Mn2CrCa2P2O2 [I4/mmm] by r2SCAN meta-GGA → formation energy -1.74 eV/atom
MnCo2Rh [F-43m] by r2SCAN meta-GGA → formation energy -0.09 eV/atom